crystal	space group	system	method	remark	m_e* [m_e]
PbSiN2	No. 156	-	DFT (LDA)	doubtful	0.59
MgZnSc4O8	F-43m	-	DFT-PBEsol	-	0.55
Sr2SnTiO6	Fm-3m	at 10 GPa	DFT-PBE	doubtful	3.11
Al8Se5S3	Pm	+2.4% biaxial strain in the (001) plane, other dimensions held	GLLB-SC	doubtful	0.51
Sr2SbNbO6	Amm2	-	DFT-PBE	-	1.75
Sn2CoTaO6	No. 225	-	DFT-PBEsol	doubtful	0.55
Mo4SeTe7	No. 156	-	rVV10	-	0.83
PZT 50/50	No. 38	-	RPBE	doubtful	1.04
tetragonal lead titanate	No. 99	uniaxial strain ε = -1.6% along [110]	DFT-PBEsol	doubtful	0.85
KNiO2	I-42d	-	DFT-PBE	doubtful	2.16
In2GeSiO7	No. 8	(001) plane strained biaxially by +3%	SCAN	-	0.31
MgSnSiO5	Amm2	+2.4% uniaxial strain along [001], other dimensions held	DFT-PBE	-	0.32
YGaAlN3	P21	+2.4% uniaxial strain along [010]	DFT-PBE	-	0.90
ScAlN2	No. 156	10 GPa	DFT (r2SCAN)	-	0.54
B6P5As	No. 8	-	DFT (r2SCAN)	doubtful	0.31
Ba2NI	No. 166	-	DFT-PBEsol	-	0.51
silver nitrite	No. 44	uniaxial strain ε = +1.2% along [100]	rev-vdW-DF2	-	1.63
CdSn5O6	P4mm	-	DFT (r2SCAN)	doubtful: the gap is so narrow that the bands may be inverted	1.16
cubic aluminum fluoride	-	-3% (001) biaxial strain, out-of-plane dimension fixed	DFT-PBEsol	-	0.56
Ag3AsSe3	R3c	-2% biaxial strain in the (0001) plane	r2SCAN+D4	-	0.37
hydrogen selenide	No. 102	-	r2SCAN+D3(BJ)	-	0.30
MgZnSi2O6	No. 146	-	DFT (LDA)	-	0.40
In2Ga2N3F3	No. 146	-	DFT (r2SCAN)	-	0.21
TiF2Cl2	Cmmm	+1% biaxial strain in the (010) plane, other dimensions held	rev-vdW-DF2	doubtful	1.52
AlB3N4	No. 44	-	r2SCAN+D3(BJ)	-	0.50
CaBaHfZrO6	No. 6	uniaxial strain ε = +3% along [100]	DFT (r2SCAN)	-	0.74
HZO	No. 88	uniaxial strain ε = +1.6% along [001]	DFT-PBE	-	0.90
GeSi2O6	C2	+1% biaxial strain in the (001) plane	DFT-PBE	-	0.54
Ti3SiO8	No. 12	-	mBJ	-	1.10
BaCdAsF	No. 129	uniaxial strain ε = +3% along [001]	DFT (r2SCAN)	-	0.26
orthorhombic SiS2	Ibam	at 2 GPa	DFT (r2SCAN)	-	0.68
In2AlGaMg2O8	Pm	+1% uniaxial strain along [001]	DFT (LDA)	-	0.25